- Sr2NiPdH6 (#225): r2SCAN D_calc 5.49 g/cm³, signed distance to the hull of all other phases (positive above) -2 meV per atom, cohesion energy 3.17 eV atom⁻¹, density of states at the Fermi level 0.16 per eV per atom
- LiSiAsO5 (#2): r2SCAN D_calc 3.99 g/cm³, signed distance to the hull of all other phases (positive above) 146 meV per atom, cohesion energy 4.97 eV atom⁻¹
- TlCu3Re6Te3Se3S5 (R3c): r2SCAN D_calc 8.43 g/cm³, cohesion energy 4.58 eV atom⁻¹
- CaZr(BO3)2 (R-3): r2SCAN D_calc 3.64 g/cm³, signed distance to the hull of all other phases (positive above) 9 meV per atom, cohesion energy 6.89 eV atom⁻¹
- Nb5VBi (#129): r2SCAN D_calc 8.86 g/cm³, signed distance to the hull of all other phases (positive above) 65 meV per atom, cohesion energy 5.56 eV atom⁻¹, density of states at the Fermi level 1.11 per eV per atom
- Nb2V5Cd7 (#123): r2SCAN D_calc 8.13 g/cm³, signed distance to the hull of all other phases (positive above) 83 meV per atom, cohesion energy 3.07 eV atom⁻¹, density of states at the Fermi level 0.76 per eV per atom
- NaAg2 (Fd-3m): r2SCAN D_calc 6.39 g/cm³, signed distance to the hull of all other phases (positive above) -43 meV per atom, cohesion energy 2.35 eV atom⁻¹, density of states at the Fermi level 0.27 per eV per atom
- BeSiSe3 (Cm): r2SCAN D_calc 4.14 g/cm³, signed distance to the hull of all other phases (positive above) 98 meV per atom, cohesion energy 3.80 eV atom⁻¹
- Cs2NaZrTeI5 (#79): r2SCAN+rVV10 D_calc 4.54 g/cm³, signed distance to the hull of all other phases (positive above) 73 meV per atom, cohesion energy 3.25 eV atom⁻¹
- In2Sb(PF6)2Cl3 (#1): r2SCAN+rVV10 D_calc 3.15 g/cm³, signed distance to the hull of all other phases (positive above) 80 meV per atom, cohesion energy 3.80 eV atom⁻¹
- La3Bi (Pm-3m): r2SCAN D_calc 7.98 g/cm³, signed distance to the hull of all other phases (positive above) 80 meV per atom, cohesion energy 4.13 eV atom⁻¹, density of states at the Fermi level 1.23 per eV per atom
- magnesium cobaltite (MgCo2O4) (#63): r2SCAN D_calc 5.74 g/cm³, signed distance to the hull of all other phases (positive above) 131 meV per atom, cohesion energy 4.92 eV atom⁻¹
- Cu7O8 (Immm): r2SCAN D_calc 5.21 g/cm³, signed distance to the hull of all other phases (positive above) 63 meV per atom, cohesion energy 3.99 eV atom⁻¹, density of states at the Fermi level 0.30 per eV per atom
- MgAl2Ti3O10 (Cm): r2SCAN D_calc 3.67 g/cm³, signed distance to the hull of all other phases (positive above) 31 meV per atom, cohesion energy 6.47 eV atom⁻¹
- cubic trizinc dinitride: r2SCAN D_calc 6.49 g/cm³, signed distance to the hull of all other phases (positive above) -23 meV per atom, cohesion energy 2.83 eV atom⁻¹ [experiment: density 6.22 g/cm³ (cubic D5_3 type)]
- ScB4 (#127): r2SCAN D_calc 3.12 g/cm³, signed distance to the hull of all other phases (positive above) 24 meV per atom, cohesion energy 6.29 eV atom⁻¹, density of states at the Fermi level 0.11 per eV per atom
- Ba2CaO3 (#164): r2SCAN D_calc 5.39 g/cm³, signed distance to the hull of all other phases (positive above) 89 meV per atom, cohesion energy 5.27 eV atom⁻¹
- lithium metavanadate (LiVO3) (#60): r2SCAN D_calc 2.98 g/cm³, signed distance to the hull of all other phases (positive above) 6 meV per atom, cohesion energy 5.48 eV atom⁻¹ [experiment: LiVO3 (monoclinic, C2/c): density 3.0005 g/cm³]
- (SF3)(BF4) (P213): r2SCAN+rVV10 D_calc 2.45 g/cm³, signed distance to the hull of all other phases (positive above) 19 meV per atom, cohesion energy 4.06 eV atom⁻¹
- Al7Sb9 (#160): r2SCAN+rVV10 D_calc 4.51 g/cm³, cohesion energy 3.31 eV atom⁻¹
- Fe5Ge6Te6 (#164): r2SCAN D_calc 6.32 g/cm³, signed distance to the hull of all other phases (positive above) 64 meV per atom, cohesion energy 3.57 eV atom⁻¹, density of states at the Fermi level 0.29 per eV per atom
- Lu2ScAl5O12 (#142): r2SCAN D_calc 5.80 g/cm³, cohesion energy 6.77 eV atom⁻¹
- Sc2WC3 (#151): r2SCAN D_calc 7.50 g/cm³, signed distance to the hull of all other phases (positive above) 12 meV per atom, cohesion energy 7.02 eV atom⁻¹, density of states at the Fermi level 0.14 per eV per atom
- lanthanum gadolinium oxide (LaGdO3) (#62): r2SCAN D_calc 7.24 g/cm³, cohesion energy 6.96 eV atom⁻¹
- CuFeTeSe (#25): r2SCAN D_calc 5.75 g/cm³, signed distance to the hull of all other phases (positive above) 65 meV per atom, cohesion energy 3.55 eV atom⁻¹
- Ge(SeO3)2 (P-3): r2SCAN+rVV10 D_calc 4.57 g/cm³, signed distance to the hull of all other phases (positive above) 99 meV per atom, cohesion energy 4.03 eV atom⁻¹ [experiment: Ge(SeO3)2 (α, monoclinic, P21/c): density 4.336 g/cm³ (single crystal, X-ray density from lattice parameters)]
- PbHgTi2O6 (#137): r2SCAN+rVV10 D_calc 8.53 g/cm³, signed distance to the hull of all other phases (positive above) 45 meV per atom, cohesion energy 5.44 eV atom⁻¹
- MgHf3C2N2 (#166): r2SCAN D_calc 10.68 g/cm³, signed distance to the hull of all other phases (positive above) 41 meV per atom, cohesion energy 7.04 eV atom⁻¹, density of states at the Fermi level 0.09 per eV per atom
- Pt2GaAl2Ge (#62): r2SCAN D_calc 9.43 g/cm³, signed distance to the hull of all other phases (positive above) 49 meV per atom, cohesion energy 4.95 eV atom⁻¹, density of states at the Fermi level 0.34 per eV per atom
- Ni2RuAl3 (P4/mmm): r2SCAN D_calc 6.74 g/cm³, cohesion energy 5.10 eV atom⁻¹, density of states at the Fermi level 0.329 per eV per atom
- Tl2ZrSe3 (P21/m): r2SCAN D_calc 7.07 g/cm³, signed distance to the hull of all other phases (positive above) -16 meV per atom, cohesion energy 3.97 eV atom⁻¹
- Y2PaFe2 (#15): r2SCAN D_calc 7.97 g/cm³, cohesion energy 4.74 eV atom⁻¹, density of states at the Fermi level 0.778 per eV per atom